Simulation summary

Rh4Mg3B2 (space group P2/m, no. 10) by r²SCAN -> calculated band-gap energy 0.00 eV
ZnGeTeO6 (space group P42nm) by HSE06 -> calculated band-gap energy 2.75 eV